DFT results

GGA-PBEsol gives Ti3MoPd2 [P-3m1] (at 8 GPa) a volume of 14.5 Å3/atom.